Calculated properties

O vacancy in the vicinity of the a-SiO2/a-HfO2 interface, 1.2 Å into the amorphous HfO2 from interface 1 / r2SCAN (remark: one site in one model; shallow levels aren't counted; a nearby site is lower; a lower state of another sort isn't counted; a lower structure may be missing) / most stable defect charge state with the Fermi energy at the amorphous HfO2 valence-band edge 2 e / stable charge state with the Fermi level at the conduction band minimum of a-HfO2 0.00 e